According to PET-OMat-S (machine-learned potential), Ba<sub>2</sub>Ag<sub>5</sub>LaSe<sub>5</sub>S in Cm ((010) in-plane biaxial strain of +0.5%) has an energy relative to the unstrained cell of 0.305 meV/atom and a mean in-plane stress, positive in tension of 0.369 GPa.
At the PET-MAD-S 1.6 (machine-learned potential) level, Ag<sub>3</sub>Cu<sub>5</sub> in Cmmm shows a volume of 13.7 Å³ per atom.
At the DFT (r2SCAN) level, Br2Cl2CsOTa in C2 (remark: doubtful) shows a hole mass (harmonic mean over directions) of 1.458 m_e.
According to RS-DDH, KBrF6 in R-3 has a theoretical band gap of 7.04 eV.
According to rev-vdW-DF2, Mg<sub>2</sub>Cu<sub>3</sub>As in R-3m has a volume of 15.1 Å³ per atom.
At the DFT (LDA) level, GaTaO<sub>4</sub> in Cmmm shows a volume of 10.7 Å³ per atom.
According to WC, Na<sub>2</sub>YBiO<sub>4</sub> in P2/m has a volume of 14.5 Å³ per atom.
According to DFT-PBEsol, LiO in C2/m (pressure: 6 GPa) has a lowest optical phonon at the zone centre (negative if imaginary) of 192.0 cm⁻¹, a mean lattice thermal conductivity at 300 K of 14.67 W/(m K) and a mean lattice thermal conductivity at 300 K with a single isotope of each element of 14.80 W/(m K).